Hf$_2$NbTe$_2$ (I4/mmm) by linear response in r2SCAN -> λ$_{ep}$ (r2SCAN) 0.38